Simulation summary

formula	space group	system	theory	result
AlAu3	No. 221	(100) surface	r2SCAN meta-GGA	surface energy 0.7 J/m²
H3Br4O2Cl	No. 1	-	optB86b-vdW	density 2.85 g/cm³; energy above competing phases 76 meV/atom